Computed values

gaseous Te(NH2)(NHtBu), name: amido(tert-butylamido)tellurium
functional: ωB97M-V//ωB97X-D3(BJ)
Te 5p share of the extra electron's orbital in the relaxed anion: 51 %
N 2p share of the extra electron's orbital in the relaxed anion: 38 %
root-mean-square radius of the extra electron's orbital in the relaxed anion: 2.2 Å